Simulation summary

According to HSE06, NdTa3O9 (#11) (remark: 4f levels left out) has a calculated energy band gap of 4.8 eV. At the r2SCAN level, chalcopyrite CuGaS2 (I-42d) shows a r2SCAN high-frequency relative permittivity of 7.42. Measurements on it find an electronic permittivity of 6.15 (298 K). According to r2SCAN+rVV10, wurtz-stannite Li2CdSnS4 (110) has an E_surf of 0.4 J m⁻². At the r2SCAN level, a neutral oxygen monovacancy in La2IrO6 (#14) shows a M_tot(with vacancy) − M_tot(pristine) of 2.01 Bohr magnetons.